First-principles data

TM gives Al2CuNi (P4/mmm) (+1% biaxial strain in the (001) plane) a near-Fermi-level density of states (DOS, window half-width ≈ 0.2 eV) of 0.243 states/eV per atom, a mean Fermi speed of 8.859 10⁵ m/s, an energy difference ΔE with respect to the unstrained lattice of 1.208 meV atom⁻¹ and an avg. in-plane stress (+ = tension) of 1.808 GPa.